transition-state theory on optB88-vdW//r2SCAN+rVV10 run on non-crystalline TiO₂ with 4.1 surface OH groups per square nanometer, MoO2Cl2 adsorbed on a full inhibitor layer of acetic acid (bound by AcOH + OH* → C2H3O2* + H2O; 4.1 per nm²), less one molecule per cell,, A = 1.46 nm², P = 10 Pa (remark: not checked against measurements; one patch of a glass that a learned potential made; with estimated vibrations) finished: base-10 logarithm of the equilibrium fractional coverage of the intact adsorbate at 400 °C, without reactions = -6.5
CCSD(T)//ωB97X-D3(BJ) run on electron-induced heterolysis ZrCl₃(NH₂) → ZrCl₃⁺ + NH₂⁻ in the gas phase (remark: not checked against measurements) finished: minimum energy thermochemically required for the reaction at 0 K = 11.43 eV
r²SCAN run on polar orthorhombic (Pca21) ZrO2 with Al on 6.25% of the cation sites and compensating vacancies on 1.56% of the O sites, (001) film at +1% biaxial strain, one quasi-random Zr30Al2O63 cell (remark: not checked against measurements) finished: calculated E_gap (counting any defect levels) = 4.01 eV
r²SCAN run on antipolar orthorhombic (Pbca) ZrO2 with Y on 6.25% of the cation sites, Ga on 6.25% of the cation sites and compensating vacancies on 3.12% of the O sites, stress-free, one quasi-random Zr28Y2Ga2O62 cell (remark: not checked against measurements) finished: calculated E_gap (counting any defect levels) = 4.10 eV
r2SCAN molecular dynamics run on amorphous SiO₂ with a free OH surface concentration of 1.4 × 10¹⁴ cm⁻², one impact of a neutral 25 eV H atom, incident along the normal, aimed at a point 0.1 Å from the highest Si atom, on a line that passes 1.28 Å from O at the top and 1.96 Å from H 0.1 Å above the top, slab at 0 K, depths below the host's highest atom, negative above it (remark: the pseudopotentials make the closest collision's repulsion too low; one trajectory, not a mean; a learned potential made the glass) finished: instantaneous projectile kinetic energy (t = 5.7 fs) = 17.31 eV, instantaneous projectile kinetic energy (t = 6.8 fs) = 21.20 eV, instantaneous projectile kinetic energy (t = 7.7 fs) = 21.90 eV, instantaneous projectile kinetic energy (t = 8.7 fs) = 22.05 eV, instantaneous projectile kinetic energy (t = 9.7 fs) = 22.06 eV
PBEsol ΔSCF on r2SCAN geometries run on zinc-blende indium monophosphide in F4̄3m, Sb_In defect, charge 0, atom: P with 3 In at 2.57 Å and 1 Sb at 2.65 Å, 2.7 Å from the defect (remark: such values missed their lab check, which had only other elements; one k-point can split like atoms by about 0.3 eV) finished: P 2p core-level binding energy shift from the defect-free crystal = -0.04 eV
r²SCAN run on amorphous In-Ga oxide (In:Ga = 2:1), O atom (bonded to 2 In and 2 Ga; 3.59 Å from the defect) at an O vacancy (charge +2; the missing O was bonded to 3 In and 1 Ga; nearest metals In at 2.1 Å, Ga at 2.1 Å, In at 2.4 Å, In at 2.7 Å and Ga at 3.1 Å) (remark: not checked against measurements; a learned potential made the glass; without the cell's charged background, about 0.2 eV higher per unit of positive charge; with the core hole its sign may differ) finished: O 1s binding energy shift in the initial-state approximation, relative to the O mean in the pristine film = 0.17 eV, O 1s BE shift (initial state only, same atom, defective minus pristine) = -0.03 eV
r²SCAN run on diamond-cubic germanium, Li_Ge defect, q = -3, Li displaced from the lattice site on relaxation, similar to a vacancy–interstitial complex (remark: rough, as its electronic state depends on the k-points; rough, as an atom is too loosely held to be harmonic; sensitive to a small gap between the defect's levels) finished: Li–Ge bond-stretching force constant k (2 closest Ge among the neighbours of Li and of its original site) = 2.6 eV/Å², Li–Ge bond-stretching force constant (3rd closest Ge atom among the neighbours of Li and of its original site) = 2.5 eV/Å², Li–Ge bond-stretching force constant (4th to 6th closest Ge atoms among the neighbours of Li and of its original site) = 1.6 eV/Å², Li–Ge stretching force constant for the 7th nearest Ge among the neighbors of Li and of its initial site = 0.5 eV/Å², Li–Ge bond-stretching force constant (8th to 9th closest Ge atoms among the neighbours of Li and of its original site) = 0.4 eV/Å², Li–Ge stretching force constant for the 10th nearest Ge among the neighbors of Li and of its initial site = 0.2 eV/Å²
r2SCAN with half a core hole run on a-InGaZnO (In:Ga:Zn = 1:3:6), O atom (neighbours Ga at 1.80 Å (which has 4 O), Ga at 1.85 Å (4 O), Zn at 2.06 Å (4 O); 3.22 Å from the defect) at an O vacancy (charge +2; the missing O was bonded to 2 Ga and 1 Zn; nearest metals Ga at 1.8 Å, Zn at 2.0 Å, Ga at 2.7 Å, Zn at 3.0 Å and Zn at 3.5 Å) (remark: such values missed their lab check; a learned potential made the glass; includes a lasting rearrangement of the glass) finished: E_onset(with defect) − E_onset(without defect) for the same atom's O K-edge absorption = -0.67 eV, O K-edge XAS centroid shift vs. the same atom in the defect-free structure = -0.14 eV
rev-vdW-DF2 run on adsorbed Ti(CH₃)(NH)Cl₃ on N/Ti-terminated TiN(100) finished: nearest-neighbour Ti_ads–N_surf distance = 2.27 angstrom, minimum Ti-Ti bond length between adsorbate and surface = 2.97 angstrom, nearest-neighbour Cl_ads–Ti_surf distance = 2.44 angstrom, nearest-neighbour N_ads–Ti_surf distance = 1.97 angstrom, length of the Ti–C bond in the adsorbed state = 2.12 angstrom, longest Ti-Cl bond length in the adsorbate = 2.61 angstrom
r2SCAN+rVV10 on r2SCAN geometries run on an extra Ir atom in organosilicate glass (SiCOH) with two methyl groups to three Si, charge 0, mean over cells' lowest sites (remark: not checked against measurements; the glass is a bond-switching model) finished: E_sol (ref. bulk Ir) = 4.10 eV, solution energy referenced to the isolated Ir atom = -3.48 eV
a collision-limit estimate on PBE0-D3(BJ) run on gas-phase reaction TiF4(NH3) → TiF4 + NH3 (remark: not checked against measurements) finished: log10(k∞,max/s⁻¹) at 200 °C = 8.9, log10(k∞,max/s⁻¹) at 300 °C = 10.2, log10(k∞,max/s⁻¹) at 400 °C = 11.2
r2SCAN ΔSCF on HSE06 geometries run on a-HfO₂/a-In₃GaZn₂O₈ stack, Hf atom (bonded to 5 O at 1.93 to 2.11 Å; 4.5 Å from the defect's centre; 1.5 Å into the amorphous HfO2 from the interface) at an O vacancy with added H (charge +1; 0.4 Å into the amorphous HfO2 from the interface) in a stack (remark: atoms' shifts narrowly missed their lab check; one small model of the interface; atoms move off their sites; the passivant doesn't stay bonded at the defect; the frozen core made Hf's shifts 21% too large in test molecules) finished: EB − ⟨EB⟩ for Hf 4f (average taken inside the amorphous HfO₂ without the defect) = -0.01 eV
PBEsol ΔSCF on r2SCAN+rVV10 geometries run on gaseous arsenic trichloride (AsCl3), As atom (bonded to 3 Cl), isolated gas-phase molecule (remark: its lab check passed, but lacked some of these elements; its calibration, in a metal, may not carry over) finished: As 3d5/2 XPS binding energy on the vacuum scale with single-line experimental calibration = 51.28 eV
HSE06 on r2SCAN geometries run on amorphous In-Ga-Zn oxide (In:Ga:Zn = 4:2:3), In atom (neighbours O at 2.08, 2.11, 2.16, 2.18 and 2.23 Å; nearest metal In at 3.30 Å; 2.34 Å from the defect) at an O vacancy (charge +1; the missing O was bonded to 4 In; nearest metals In at 2.2 Å, In at 2.3 Å, In at 2.4 Å, In at 2.5 Å and In at 3.2 Å) (remark: not checked against measurements; a learned potential made the glass; it may ionize in a larger cell; this method's Ga and In couplings were 30 to 70% too small in two measured radicals; the isotropic part lacks core polarization; this form is never the stable one in HSE06) finished: ¹¹⁵In isotropic hyperfine coupling constant = 506 MHz, weakest principal hyperfine coupling to the indium-115 nucleus = 493 MHz, A_mid(¹¹⁵In) (hyperfine principal value of intermediate magnitude) = 494 MHz, ¹¹⁵In HFCC (largest-magnitude principal component) = 531 MHz
r2SCAN+rVV10//rev-vdW-DF2 run on reaction AlH2(Cp)* → AlH(Cp)* + H* on Al/Rh-terminated RhAl(110) (remark: this method puts whole depositions too far uphill) finished: ΔE of reaction with adsorbates at infinite separation = 0.01 eV
r²SCAN run on alpha-Al2O3 in R-3c, Br migration by the interstitial mechanism, path: the lowest for long-range travel, charge -1 (remark: not checked against measurements) finished: barrier height for migration = 1.60 eV, pressure derivative of the migration barrier, dE_m/dP = -2.5 Å³, rate of change of the diffusion barrier with equibiaxial tensile strain in the (001) plane = 23 meV/%, min. dE_m/dε over orientations (uniaxial stress ∥ [100], tensile ε > 0) = -15 meV/%, highest change in migration barrier per unit tensile strain over all orientations, uniaxial stress along [100] = 41 meV/%
rev-vdW-DF2//r2SCAN+rVV10 run on adsorbed SiH₄ on an unsupported MoSe₂ monolayer, coverage 0.66 × 10¹⁴ cm⁻², molecular state (remark: not checked against measurements) finished: adsorption energy E_ads (negative = exothermic) = -0.18 eV
harmonic transition-state theory on r2SCAN+rVV10//rev-vdW-DF2 run on dissociation of adsorbed Si₂H₆ into 2 adsorbed SiH₃ on Ru(0001) at a Si precoverage of 11.8 nm⁻², cell cross-section 1.02 nm^2 (remark: the same calculation in rev-vdW-DF2 missed its lab check on clean surfaces' barriers; the surface itself rearranges; the layer rearranges into a lower form than its reference; the layer has a lower arrangement that the search missed; a lower path, on which other bonds change too, may exist) finished: log10(k_rev/s⁻¹) at 300 °C, per site at unit coverages = -10.8
r²SCAN run on amorphous In-Zn oxide (In:Zn = 5:1), In atom (bonded to 6 O at 2.09 to 2.30 Å), defect-free, quenched sample 1 (remark: such values missed their lab check, which had only other elements; a learned potential made the glass) finished: ¹¹⁵In NQCC (C_Q) = -186 MHz, EFG asymmetry parameter η = 0.07
dielectric-dependent range-separated hybrid r2SCAN run on Pd on Pt's site beside a vacancy of Se in free-standing monolayer 1T-PtSe2 (remark: such values missed their lab check) finished: E(+1/0) - E_VBM = 0.56 eV, E_CBM - E(+1/0) = 1.91 eV, vacuum-referenced (+1/0) charge transition level = -5.88 eV, E(0/−1) - E_VBM = 1.73 eV, E_CBM - E(0/−1) = 0.74 eV, vacuum-referenced (0/-1) charge transition level = -4.71 eV
r²SCAN run on a-InGaZnO₄ (low density, 5.53 g/cc), Ga atom (bonded to 4 O at 1.83 to 1.86 Å), quenched structure 3, no defects (remark: such values missed their lab check; a learned potential made the glass) finished: ⁷¹Ga QCC (C_Q) = 16.3 MHz, EFG asymmetry parameter η = 0.65
r2SCAN+rVV10//rev-vdW-DF2 run on adsorbed CH₃C(CH₃)O on Si/Ti-terminated Ti₅Si₃(0001) (remark: the same calculation in rev-vdW-DF2 missed its lab check on binding energies; run without spin, with rev-vdW-DF2's change with spin added; the program warned about an electronic state) finished: ΔG of adsorption at 200 °C and a pressure of 10 Pa, harmonic adsorbate model = -1.50 eV, ΔG of adsorption at 300 °C and a pressure of 10 Pa, harmonic adsorbate model = -1.22 eV, ΔG of adsorption at 400 °C and a pressure of 10 Pa, harmonic adsorbate model = -0.94 eV
LAK ΔSCF on r2SCAN geometries run on amorphous GaZnO_x (Ga/Zn = 1/5), Ga atom (neighbours O at 1.81, 1.84 and 1.91 Å; H at 1.59 Å; nearest metal Zn at 2.87 Å; 1.59 Å from the defect) at an O vacancy holding two H (charge 0; as two H on metals; the missing O was bonded to 2 Ga and 1 Zn; nearest metals Ga at 1.7 Å, Zn at 1.9 Å, Ga at 2.9 Å, Zn at 3.4 Å and Zn at 3.6 Å) (remark: not checked against measurements; a learned potential made the glass; includes a lasting rearrangement of the glass) finished: ΔEB(Ga 2p) with respect to the pristine-film Ga average = 0.11 eV
r2SCAN-D4//ωB97X-D3(BJ) run on the gas-phase dissociation AlH(NH2)2 → Al(NH2)2 + H (remark: not checked against measurements) finished: bond cleavage energy at 0 K = 3.54 eV
B2GP-PLYP-D3(BJ)//ωB97X-D3(BJ) run on the gas-phase dissociative electron attachment e⁻ + SbOBr2 → SbBr2⁻ + O (remark: not checked against measurements; a ground state's spin is unsure) finished: minimum energy thermochemically required for the reaction at 0 K = 0.84 eV
r2SCAN with semicore states run on a-InGaZnO (In:Ga:Zn = 1:3:2), O atom (bonded to 2 In, 1 Ga and 1 Zn at 1.87 to 2.40 Å), quenched structure 3, no defects (remark: such values missed their lab check; a learned potential made the glass) finished: ¹⁷O quadrupole coupling C_Q (eQV_zz/h) = -2.27 MHz
harmonic transition-state theory on rev-vdW-DF2 run on the reaction SiCl2SiCl3* → SiCl3* + SiCl2* on Si-terminated tetragonal MoSi2(112) (remark: this method missed its lab check on barriers; only an estimate, as no saddle converged) finished: base-10 logarithm of the forward reaction rate constant in s⁻¹ at 200 °C = 6.4, base-10 logarithm of the forward reaction rate constant in s⁻¹ at 300 °C = 7.4, base-10 logarithm of the forward reaction rate constant in s⁻¹ at 400 °C = 8.1, log10(k_rev/s⁻¹) at 300 °C, per site at unit coverages = 3.1
ωB97M-V//r2SCAN+rVV10 run on TaCl5 adsorbed on hydroxylated bixbyite Y2O3(111), with 3.1 bridging OH per nm², coverage 0.52 per nm², intact (remark: not checked against measurements; at best metastable, as a reacted form is lower in r2SCAN+rVV10; a bond of the surface opens) finished: adsorption energy E_ads (negative = exothermic) = -4.34 eV
PBEsol run on GaN (wurtzite), Zn content 25% and Hf content 25% of cation sites, cell and ions relaxed to zero stress, single Ga₂₄Zn₁₂Hf₁₂N₄₈ SQS cell (remark: the same calculation in r2SCAN+rVV10 missed its lab check) finished: high-frequency dielectric constant perpendicular to the c axis = 6.73, extraordinary component of the high-frequency dielectric tensor, E ∥ c = 6.96
HSE06-D3(BJ)//r2SCAN+rVV10 run on amorphous WO3 with 4.1 OH per nm² (a model of tungsten's native oxide), bis(ethylcyclopentadienyl)ruthenium adsorbed on a full inhibitor layer of (dimethylamino)trimethylsilane (bound by SiMe3(NMe2) + H* → SiC3H9* + C2H7N; 2.7 per nm²), less one molecule per cell,, 1.46 nm² cell (remark: not checked against measurements; one patch of a glass that a learned potential made) finished: molecular E_ads, negative for exothermic adsorption = -1.02 eV
PBEsol ΔSCF on HSE06 geometries run on nitrided SiO2 on Si(001), Si atom (bonded to 2 O at 1.62 to 1.64 Å and 2 N at 1.72 to 1.74 Å; 1.2 Å into the amorphous SiO2 from the interface) in a stack (remark: atoms' shifts narrowly missed their lab check; one small model of the interface; the frozen core made Si's shifts 12% too large in test molecules; includes this model's interface dipole) finished: EB − ⟨EB⟩ for Si 2p (average taken inside the Si layer) = 2.97 eV, initial-state shift ΔEB of the Si 2p level relative to its mean in the interior of the silicon = 1.43 eV, screening contribution to the Si 2p binding energy shift relative to the average in the interior of the Si layer = 1.54 eV